DFT results

1. porous methylated silica glass (SiCOH) containing two CH3 groups per three Si (modeled by Si27C18O45H54), reaction Si-O + H2S → Si-SH + H-O of one molecule with one Si-O bond, at one 1.63 Å bond picked for a low product, with the attacked Si bonded to 3 O and 1 C, and the leaving O to 2 Si at an angle of 151° to the bond, at the transition state: r²SCAN+rVV10 (remark: the glass is a bond-switching model) Bader charge on the attacked Si atom 3.00 e, Bader charge of the leaving oxygen -1.54 e, net Bader charge on the reacting molecule's S -0.60 e, QTAIM charge of the transferred H atom 0.63 e
2. amorphous-phase Si4O5N2, reaction Si-N + HBr → Si-Br + H-N of one molecule with one Si-N bond, at one 1.75 Å bond picked for a low product, with the attacked Si bonded to 2 O and 2 N, and the leaving N to 3 Si at angles of 88° and 137° to the bond, at the transition state: r²SCAN+rVV10 (remark: a learned potential made the glass) Bader charge on the attacked Si atom 3.17 e, Bader charge of the leaving nitrogen -2.16 e, net Bader charge on the reacting molecule's Br -0.54 e, QTAIM charge of the transferred H atom 0.38 e
3. amorphous SiO2 (OH/Si = 1/6, modeled as Si36O75H6), reaction Si-O + H2S → Si-SH + H-O of one molecule with one Si-O bond, prior to gas exposure, at one typical 1.61 Å bond between the Si to be attacked (bound to 4 O) and the leaving O (bound to 2 Si, bond angle 150°): r²SCAN+rVV10 (remark: the glass is a bond-switching model) Bader charge on the attacked Si atom 3.28 e, Bader charge of the leaving oxygen -1.64 e
4. organosilicate glass (SiCOH) with 25% of its bridges as Si-CH2-Si (Si32C16O48H32 model), reaction Si-C + H2S → Si-SH + H-C of one molecule with one Si-C bond, at one 1.9 Å bond picked for a low product, with the attacked Si bonded to 1 O and 3 C, and the leaving C to 2 H and 2 Si at angles of 108°, 109° and 117° to the bond, in the product: r²SCAN+rVV10 (remark: the glass is a bond-switching model) Bader charge on the attacked Si atom 2.89 e, Bader charge of the leaving carbon -0.78 e, net Bader charge on the reacting molecule's S -0.69 e, QTAIM charge of the transferred H atom 0.01 e
5. amorphous-phase Zn2SiO4, reaction Si-O + CH3OH → Si-OCH3 + H-O of one molecule with one Si-O bond, at one 1.66 Å bond picked for a low transition state and for a low product, with the attacked Si bonded to 4 O, and the leaving O to 1 Si and 2 Zn at angles of 125° and 130° to the bond, at the transition state: r²SCAN+rVV10 (remark: a learned potential made the glass; other bonds change too; the highest of 2 saddles) Bader charge on the attacked Si atom 3.19 e, Bader charge of the leaving oxygen -1.42 e, net Bader charge on the reacting molecule's O -1.23 e, QTAIM charge of the transferred H atom 0.62 e
6. a-SiOCN containing 11 at.% H (Si40O40N18C10H14 cell), reaction Si-C + CH3OH → Si-OCH3 + H-C of one molecule with one Si-C bond, at one 1.86 Å bond picked as typical, with the attacked Si bonded to 2 O, 1 N and 1 C, and the leaving C to 2 H and 2 Si at angles of 109°, 110° and 112° to the bond, in the product: r²SCAN+rVV10 (remark: the glass is a bond-switching model; other bonds change too) Bader charge on the attacked Si atom 3.21 e, Bader charge of the leaving carbon -0.65 e, net Bader charge on the reacting molecule's O -1.43 e, QTAIM charge of the transferred H atom -0.02 e
7. organosilicate glass (SiCOH) with one methyl group to each Si (modelled as Si22C22O33H66), reaction Si-O + H2S → Si-SH + H-O of one molecule with one Si-O bond, at one 1.63 Å bond picked as typical, with the attacked Si bonded to 3 O and 1 C, and the leaving O to 2 Si at an angle of 133° to the bond, at the transition state: r²SCAN+rVV10 (remark: the glass is a bond-switching model) Bader charge on the attacked Si atom 3.01 e, Bader charge of the leaving oxygen -1.53 e, net Bader charge on the reacting molecule's S -0.56 e, QTAIM charge of the transferred H atom 0.64 e
8. silicon-rich hydrogenated amorphous silicon nitride (SiN:H) with 13% H (modelled as Si52N56H16), reaction Si-N + HCl → Si-Cl + H-N of one molecule with one Si-N bond, at one 1.75 Å bond picked as typical, with the attacked Si bonded to 1 H and 3 N, and the leaving N to 3 Si at angles of 108° and 133° to the bond, at the transition state: r²SCAN+rVV10 (remark: the glass is a bond-switching model; the highest of 2 saddles) Bader charge on the attacked Si atom 2.97 e, Bader charge of the leaving nitrogen -2.10 e, net Bader charge on the reacting molecule's Cl -0.59 e, QTAIM charge of the transferred H atom 0.41 e
9. amorphous Si2N2O, reaction Si-N + H2S → Si-SH + H-N of one molecule with one Si-N bond, at one 1.73 Å bond picked as typical, with the attacked Si bonded to 1 O and 3 N, and the leaving N to 3 Si at angles of 108° and 111° to the bond, in the product: r²SCAN+rVV10 (remark: a learned potential made the glass; the attacked bond doesn't fully break) Bader charge on the attacked Si atom 3.07 e, Bader charge of the leaving nitrogen -1.99 e, net Bader charge on the reacting molecule's S -0.60 e, QTAIM charge of the transferred H atom 0.45 e
10. amorphous SiOₓ with x = 1.75 (modelled as Si40O70), reaction Si-Si + HCl → Si-Cl + H-Si of one molecule with one Si-Si bond, at one 2.35 Å bond picked for a low transition state, with the attacked Si bonded to 3 O and 1 Si, and the leaving Si to 3 O and 1 Si at angles of 105°, 112° and 116° to the bond, at the transition state: r²SCAN+rVV10 (remark: the glass is a bond-switching model; other bonds change too) Bader charge on the attacked Si atom 3.11 e, Bader charge of the leaving silicon 2.99 e, net Bader charge on the reacting molecule's Cl -0.60 e, QTAIM charge of the transferred H atom -0.66 e
11. hydrogenated amorphous silicon carbide (SiC:H) with 42% H (modelled as Si40C44H60), reaction Si-CH3 + H2S → Si-SH + CH4 of one molecule with one Si-CH3 bond, at one 1.89 Å bond picked for a low product, with the attacked Si bonded to 4 C, and the leaving C to 3 H and 1 Si at angles of 104°, 109° and 122° to the bond, with the molecule beside it, before it reacts: r²SCAN+rVV10 (remark: the glass is a bond-switching model) Bader charge on the attacked Si atom 2.78 e, Bader charge of the leaving carbon -0.72 e, net Bader charge on the reacting molecule's S 0.04 e, QTAIM charge of the transferred H atom -0.02 e
12. amorphous-phase CaMgSi2O6, reaction Si-O + NH3 → Si-NH2 + H-O of one molecule with one Si-O bond, TS, typical Si–O bond of 1.68 Å, attacked Si: 4 O, leaving O: 2 Si, 1 Ca at 89°, 124° to the bond: r²SCAN+rVV10 (remark: a learned potential made the glass; other bonds change too; the highest of 2 saddles) Bader charge on the attacked Si atom 3.15 e, Bader charge of the leaving oxygen -1.60 e, net Bader charge on the reacting molecule's N -1.53 e, QTAIM charge of the transferred H atom 0.49 e
13. fluorosilicate glass (SiOF) with 7% F (modelled as Si36F8O68), reaction Si-O + HBr → Si-Br + H-O of one molecule with one Si-O bond, at one 1.62 Å bond picked as typical, with the attacked Si bonded to 4 O, and the leaving O to 2 Si at an angle of 150° to the bond, before the molecule comes: r²SCAN+rVV10 (remark: the glass is a bond-switching model) Bader charge on the attacked Si atom 3.28 e, Bader charge of the leaving oxygen -1.64 e
14. a-SiO_x with x = 1.5 (simulation cell: Si44O66), reaction Si-O + HCl → Si-Cl + H-O of one molecule with one Si-O bond, at one 1.66 Å bond picked for a low transition state, with the attacked Si bonded to 2 O and 2 Si, and the leaving O to 2 Si at an angle of 145° to the bond, in the product: r²SCAN+rVV10 (remark: the glass is a bond-switching model) Bader charge on the attacked Si atom 1.43 e, Bader charge of the leaving oxygen -1.47 e, net Bader charge on the reacting molecule's Cl -0.74 e, QTAIM charge of the transferred H atom 0.66 e
15. organosilicate glass (SiCOH) with one methyl group to three Si (modelled as Si30C10O55H30), reaction Si-CH3 + CH3OH → Si-OCH3 + CH4 of one molecule with one Si-CH3 bond, at one 1.84 Å bond picked for a low transition state, with the attacked Si bonded to 3 O and 1 C, and the leaving C to 3 H and 1 Si at angles of 110°, 111° and 112° to the bond, at the transition state: r²SCAN+rVV10 (remark: the glass is a bond-switching model) Bader charge on the attacked Si atom 3.19 e, Bader charge of the leaving carbon -0.55 e, net Bader charge on the reacting molecule's O -1.32 e, QTAIM charge of the transferred H atom 0.57 e
16. amorphous-phase ZrSiO4, reaction Si-O + NH3 → Si-NH2 + H-O of one molecule with one Si-O bond, at one 1.68 Å bond picked for a low product, with the attacked Si bonded to 4 O, and the leaving O to 1 Si and 2 Zr at angles of 101° and 129° to the bond, with the molecule beside it, before it reacts: r²SCAN+rVV10 (remark: a learned potential made the glass; other bonds change too) Bader charge on the attacked Si atom 3.22 e, Bader charge of the leaving oxygen -1.47 e, net Bader charge on the reacting molecule's N -1.29 e, QTAIM charge of the transferred H atom 0.46 e
17. amorphous SiO2 of ordinary density, built by bond switching, reaction Si-O + HBr → Si-Br + H-O of one molecule with one Si-O bond, at one 1.6 Å bond picked as typical, with the attacked Si bonded to 4 O, and the leaving O to 2 Si at an angle of 147° to the bond, with the molecule beside it, before it reacts: r²SCAN+rVV10 (remark: the glass is a bond-switching model) Bader charge on the attacked Si atom 3.27 e, Bader charge of the leaving oxygen -1.63 e, net Bader charge on the reacting molecule's Br -0.19 e, QTAIM charge of the transferred H atom 0.21 e
18. a-SiBCN containing 8 at.% H (Si28B24N54C8H10 cell), reaction Si-C + CH3OH → Si-OCH3 + H-C of one molecule with one Si-C bond, post-reaction structure, single representative site, starting from Si-C length 1.81 Å, attacked Si coordination 2 N + 2 C, leaving C coordination 2 B + 2 Si, angles at C of 81, 104 and 132 deg to the bond: r²SCAN+rVV10 (remark: the glass is a bond-switching model; other bonds change too; the attacked bond doesn't fully break) Bader charge on the attacked Si atom 2.99 e, Bader charge of the leaving carbon -2.21 e, net Bader charge on the reacting molecule's O -1.33 e, QTAIM charge of the transferred H atom 0.06 e
19. amorphous-phase Y2Si2O7, reaction Si-O + HF → Si-F + H-O of one molecule with one Si-O bond, one low-TS site: 1.57 Å Si–O bond, target Si with 4 O nearest neighbours, departing O with 1 Si and 2 Y nearest neighbours at angles of 125° and 140° to the bond, after reaction (product): r²SCAN+rVV10 (remark: a learned potential made the glass; other bonds change too; the attacked bond doesn't fully break) Bader charge on the attacked Si atom 3.27 e, Bader charge of the leaving oxygen -1.48 e, net Bader charge on the reacting molecule's F -0.86 e, QTAIM charge of the transferred H atom 0.64 e
20. amorphous Hf2Si2O5N2, reaction Si-O + HBr → Si-Br + H-O of one molecule with one Si-O bond, at one 1.6 Å bond picked for a low transition state and for a low product, with the attacked Si bonded to 3 O and 1 N, and the leaving O to 1 Si and 1 Hf at an angle of 137° to the bond, before the molecule comes: r²SCAN+rVV10 (remark: a learned potential made the glass) Bader charge on the attacked Si atom 3.18 e, Bader charge of the leaving oxygen -1.48 e
21. borophosphosilicate glass with three B and two P to 14 Si (modelled as Si28B6P4O75), reaction Si-O + CH3OH → Si-OCH3 + H-O of one molecule with one Si-O bond, at one 1.61 Å bond picked as typical, with the attacked Si bonded to 4 O, and the leaving O to 2 Si at an angle of 137° to the bond, in the product: r²SCAN+rVV10 (remark: the glass is a bond-switching model) Bader charge on the attacked Si atom 3.25 e, Bader charge of the leaving oxygen -1.45 e, net Bader charge on the reacting molecule's O -1.39 e, QTAIM charge of the transferred H atom 0.65 e
22. phosphosilicate glass (P/Si molar ratio 0.125, simulated as Si32P4O74), reaction Si-O + CH3OH → Si-OCH3 + H-O of one molecule with one Si-O bond, before reaction, molecule next to a 1.61 Å scissile bond chosen as representative, where the attacked silicon has 4 O ligands and the leaving oxygen binds 2 Si at 162° to the bond: r²SCAN+rVV10 (remark: the glass is a bond-switching model) Bader charge on the attacked Si atom 3.28 e, Bader charge of the leaving oxygen -1.64 e, net Bader charge on the reacting molecule's O -1.18 e, QTAIM charge of the transferred H atom 0.62 e